When the point defect P_C (site 1 of 8) in monoclinic C8 Nb1 Si4 Zr3 (#6) (1 of 16 replaced) is calculated with GGA-PBEsol, the substitution energy is 0.86 eV.
We ran MS-B86bl on tetragonal Mn2 Pt9 Sn1 (#123) and found that its density of states within about 0.4 eV of the Fermi level is 0.699 states/eV per atom, its spin polarisation near the Fermi level is 23.87 % and its largest spin moment on one atom is 4.004 μB.
When the point defect B_N in hexagonal Ba3 Fe1 N3 (#176) (1 of 12 replaced) is calculated with GGA-PBEsol, the lattice constant a is 8.000 Å, the lattice constant c is 5.494 Å, the mean distance from the doped site to its nearest neighbour is 1.758 Å and the change in volume per atom is 2.182 %.
We ran GGA-PBEsol on Ba2Ti5O9 (P4/mmm) and found that its density of states within about 0.4 eV of the Fermi level is 0.341 states/eV per atom.
We ran vdW-DF2 on the (100) surface of monoclinic Co2 Ir3 Ru2 (#12) (8.7-Å-thick slab) and found that its net moment is 0.46 μB per atom.
We ran GGA-PBEsol on tetragonal Mo9 W1 (#123) (remark: doubtful) and found that its density of states within about 0.2 eV of the Fermi level is 0.609 states/eV per atom.
We ran PET-OMAD-S (machine-learned potential) on a neutral Y vacancy (12-fold site) in Y6RuSb2 (P-62m) (27-atom cell, from the pure elements) and found that its defect formation energy is 1.99 eV.
We ran AM05 on a freestanding sheet of Se6 Ti2 Zr1 (remark: doubtful) and found that its work function is 5.36 eV.
We ran optB88-vdW on a vanadium-on-titanium substitution in cubic B1 Ir6 Ti2 (#225) (1 of 8 replaced) (remark: doubtful: it includes the strain energy of another functional's geometry) and found that its substitution energy is 1.71 eV.
We ran r²SCAN on the neutral point defect V_S in monoclinic Ag1 H1 S1 (#12) (24-atom simulation cell) and found that its mean outward shift of the defect site's first shell of neighbours is -1.319 Å and its largest shift of a host atom is 1.323 Å.
We ran BEEF-vdW on the (11-20) surface of rhombohedral As1 Te2 Tl1 (#160) (8.3-Å-thick slab) and found that its electron affinity is 3.90 eV.
We ran GGA-PBEsol on LaPtNi3Pd (Imma) and found that its bulk modulus is 166 GPa.
When the (100) surface of CaZn2GaAl (Imm2) (6.1 Å film) is calculated with r²SCAN+rVV10, the work function is 3.83 eV.
We ran r²SCAN+SOC on the point defect Bi_Si (site 3 of 3) in orthorhombic Nb5 Si3 (#69) (1 of 12 replaced) and found that its density of states within about 0.4 eV of the Fermi level is 0.436 states/eV per atom.
When the (11-20) surface of rhombohedral S1 Sb1 Sc2 (#160) (5.6-Å-thick slab) is calculated with LDA, the work function is 4.14 eV.
When the point defect Sc_Zr in tetragonal Hf3 O8 Zr1 (#121) (1 of 5 replaced) is calculated with HSE (remark: doubtful: it includes the strain energy of another functional's geometry), the substitution energy is 3.67 eV.